formula  space group  system  theory  remark  result
FeNi2Te4  C2/m  +1% (100) biaxial strain  PBEsol+DMFT  -  long-time d-shell moment in the paramagnet (maximum over sites) 0.630 μB; largest unscreened (instantaneous) d-shell local moment 1.773 μB; QP mass enhancement 1.468
FeMn2S4  C2/m  -  PBEsol+DMFT  -  long-time d-shell moment in the paramagnet (maximum over sites) 1.200 μB; largest unscreened (instantaneous) d-shell local moment 2.223 μB; QP mass enhancement 2.496
Ta2CrFe  Fm-3m  -  PBEsol+DMFT  -  long-time d-shell moment in the paramagnet (maximum over sites) 0.257 μB; largest unscreened (instantaneous) d-shell local moment 1.770 μB; QP mass enhancement 1.286
LaCr2AlO6  R3  -  PBEsol+DMFT  not the ground state  long-time d-shell moment in the paramagnet (maximum over sites) 2.912 μB; largest unscreened (instantaneous) d-shell local moment 3.055 μB
HfZr3TiO10  R3m  -  PBEsol+DMFT  -  long-time d-shell moment in the paramagnet (maximum over sites) 0.025 μB; largest unscreened (instantaneous) d-shell local moment 1.141 μB
Ti4SnSb  P-6m2  -  PBEsol+DMFT  -  long-time d-shell moment in the paramagnet (maximum over sites) 0.310 μB; largest unscreened (instantaneous) d-shell local moment 1.704 μB; QP mass enhancement 1.323
Mg2Ni3Si  R-3m  -3% uniaxial strain along [0001], other dimensions held  PBEsol+DMFT  -  long-time d-shell moment in the paramagnet (maximum over sites) 0.041 μB; largest unscreened (instantaneous) d-shell local moment 0.916 μB; QP mass enhancement 1.190
TiAlO3  Pnma  ε_[010] = +3%, uniaxial  PBEsol+DMFT  -  long-time d-shell moment in the paramagnet (maximum over sites) 0.970 μB; largest unscreened (instantaneous) d-shell local moment 1.318 μB
Sc2RuNi  P4/mmm  -  PBEsol+DMFT  -  long-time d-shell moment in the paramagnet (maximum over sites) 0.038 μB; largest unscreened (instantaneous) d-shell local moment 1.426 μB; QP mass enhancement 1.091
Rb2AuRhF6  Fm-3m  -  PBEsol+DMFT  -  long-time d-shell moment in the paramagnet (maximum over sites) 0.025 μB; largest unscreened (instantaneous) d-shell local moment 0.825 μB
TaCo5Al4  P4/mmm  -  PBEsol+DMFT  -  long-time d-shell moment in the paramagnet (maximum over sites) 0.141 μB; largest unscreened (instantaneous) d-shell local moment 1.391 μB; QP mass enhancement 1.318
Nb2Fe3Pt3  Pmmm  -  PBEsol+DMFT  -  long-time d-shell moment in the paramagnet (maximum over sites) 1.828 μB; largest unscreened (instantaneous) d-shell local moment 2.369 μB; QP mass enhancement 2.752